Simulation summary

Calculations on orthorhombic Ge6Nb2W (space group C222) with PET-MAD-S 1.6 (machine-learned potential) yield a formation energy of -0.17 eV/atom.